Computed values

At the RPBE//rev-vdW-DF2 level, the decomposition of the SiN adsorbate to N and Si adatoms on aluminum-terminated Al$_3$Ti(110) shows an activation barrier from the adsorbed reactant of 0.48 eV.
At the optB88-vdW//rev-vdW-DF2 level, the reaction CoH(PF3)2* → CoH(PF3)* + PF3* on Si-terminated CoSi2(111) (remark: the same calculation in rev-vdW-DF2 missed its lab check) shows an activation barrier from the adsorbed reactant of 0.65 eV.
According to r2SCAN+rVV10//rev-vdW-DF2, the splitting of surface-bound AlF into adsorbed aluminum and fluorine atoms on Ru(0001) (remark: the same calculation in rev-vdW-DF2 missed its lab check) has an activation barrier from the adsorbed reactant of 1.95 eV and an energy of the transition state relative to the gas-phase reactant of -1.46 eV.
According to RPBE//rev-vdW-DF2, CH$_3$N(CH)CH$_2$CH(CH$_3$)O* dissociation to CH$_3$N(C)CH$_2$CH(CH$_3$)O* + H* at the (111) surface of nickel has an activation barrier from the adsorbed reactant of 0.16 eV.
According to rev-vdW-DF2, the decomposition step of surface-bound cyclic C(CHCH)CHCHCHCH to cyclic C(CHC)CHCHCHCH plus adsorbed H on Mo(110) (remark: this method missed its lab check) has an activation barrier from the adsorbed reactant of 0.64 eV.
According to RPBE//rev-vdW-DF2, the reaction Rh(acac)(CO)2* → Rh(CO)2* + acac* on Rh(111) precovered with 1.3 acac per nm² (1.57 nm² cell, acac: acetylacetonate) has an activation barrier from the adsorbed reactant of 0.88 eV, an energy of the transition state relative to the gas-phase reactant of 0.66 eV and an energy of the transition state less that on the clean surface, both relative to the gas of 0.43 eV.
According to rev-vdW-DF2, the reaction TaCp(CO)4* → Ta(CO)4* + (Cp)* on Si-terminated TaSi2(10-12) (remark: this method missed its lab check; the surface itself rearranges; DFT didn't follow the whole path) has an activation barrier from the adsorbed reactant of 1.13 eV and an energy of the transition state relative to the gas-phase reactant of -0.05 eV.
At the RPBE//rev-vdW-DF2 level, the IrSi(011) surface reaction cyclo[CH(SiH)CHCHCHCH]* → cyclo[CH(Si)CHCHCHCH]* + H* (silicon termination, unit cell with b < a < c) shows an activation barrier from the adsorbed reactant of 0.09 eV.
According to r2SCAN+rVV10//rev-vdW-DF2, the reaction Al(CH3)(Cp)* → Al(Cp)* + CH3* on Al/Ni-terminated NiAl(110) (remark: the same calculation in rev-vdW-DF2 missed its lab check) has an activation barrier from the adsorbed reactant of 0.26 eV.
According to optB88-vdW//rev-vdW-DF2, the dissociation of SiClOC(CH$_3$)(CHC(CH$_3$)(O))* into SiOC(CH$_3$)(CHC(CH$_3$)(O))* and Cl* on Si-terminated PtSi(011) (lattice parameters b < a < c) (remark: the same calculation in rev-vdW-DF2 missed its lab check) has an activation barrier from the adsorbed reactant of 0.45 eV.
According to r2SCAN+rVV10//rev-vdW-DF2, CF$_2$C(O)CCO* dissociation to CFC(O)CCO* + F* at the (111) surface of copper (remark: the same calculation in rev-vdW-DF2 missed its lab check) has an activation barrier from the adsorbed reactant of 0.51 eV.
According to r2SCAN+rVV10//rev-vdW-DF2, SiF$_3$* dissociation to SiF$_2$* + F* at the (211) surface of iridium (remark: the same calculation in rev-vdW-DF2 missed its lab check) has an activation barrier from the adsorbed reactant of 0.97 eV.
At the rev-vdW-DF2 level, H loss from H$_2$O* to give OH* and H* on the Si-terminated (112) facet of tetragonal-phase MoSi$_2$ already carrying 7.3 O adatoms per nm² (surface cell area 1.24 nm²) (remark: this method missed its lab check on clean surfaces' barriers; the surface itself rearranges; the layer rearranges into a lower form than its reference; the layer has a lower arrangement that the search missed; the barrier may be too high, as the path starts above the reactants' lowest state; counts from the reactant's rearranged layer; the top may be too high, as its layer is in a higher form than the reactant's; may include a further rebuilding of the surface) shows an activation barrier from the adsorbed reactant of 0.92 eV and a reverse activation barrier from the separately adsorbed products of 2.23 eV.
According to r2SCAN+rVV10//rev-vdW-DF2, the W(CO)_ads → W_ads + CO_ads step on Si-terminated WSi$_2$(112) with the tetragonal structure (remark: the same calculation in rev-vdW-DF2 missed its lab check; the top lies below the separated reactants or products) has an activation barrier from the adsorbed reactant of 1.37 eV.
According to r2SCAN+rVV10//rev-vdW-DF2, the reaction SiI2OC(CH3)(CHC(CH3)(O))* → SiIOC(CH3)(CHC(CH3)(O))* + I* on Si-terminated NiSi2(111) (remark: the same calculation in rev-vdW-DF2 missed its lab check) has an activation barrier from the adsorbed reactant of 0.60 eV.
At the optB88-vdW//rev-vdW-DF2 level, the reaction NiCp(NO)* → Ni(Cp)* + NO* on Ni/Si-terminated NiSi(111) (remark: the same calculation in rev-vdW-DF2 missed its lab check) shows an activation barrier from the adsorbed reactant of 0.28 eV and an energy of the transition state relative to the gas-phase reactant of -2.57 eV.
At the r2SCAN+rVV10//rev-vdW-DF2 level, the reaction Ru(Me-amd)(CO)2* → Ru(Me-amd)(CO)* + CO* on Al-terminated RuAl(100) (Me-amd: N,N'-dimethylacetamidinate) (remark: the same calculation in rev-vdW-DF2 missed its lab check; the saddle has no imaginary mode on a rigid slab; the barrier may be too low, as DFT didn't follow the whole path) shows an activation barrier from the adsorbed reactant of 1.78 eV.
According to r2SCAN+rVV10//rev-vdW-DF2, Pt(CH$_2$CHCH$_2$)* dissociation to Pt(CH$_2$CHCH)* + H* at the (111) surface of platinum (remark: the same calculation in rev-vdW-DF2 missed its lab check; the barrier may be too low, as DFT didn't follow the whole path) has an activation barrier from the adsorbed reactant of 0.65 eV.
According to RPBE//rev-vdW-DF2, the reaction Al(CH3CH(CH2)CH3)2(EtCp)* → Al(CH3CH(CH2)CH3)(EtCp)* + CH3CH(CH2)CH3* on Al/Co-terminated CoAl(110) (remark: the program warned about an electronic state) has an activation barrier from the adsorbed reactant of 0.26 eV and an energy of the transition state relative to the gas-phase reactant of -0.06 eV.
At the RPBE//rev-vdW-DF2 level, NHNH* dissociation to NHN* + H* at the (110) surface of tungsten shows an activation barrier from the adsorbed reactant of 1.17 eV and an energy of the transition state relative to the gas-phase reactant of -1.78 eV.
At the rev-vdW-DF2 level, scission of surface-bound Ir(C$_2$H$_4$)F$_5$ into surface-bound IrF$_5$ and C$_2$H$_4$ on the Al/Ir termination of IrAl(110) (remark: this method missed its lab check; only an estimate, as no saddle converged) shows an activation barrier from the adsorbed reactant of 0.40 eV.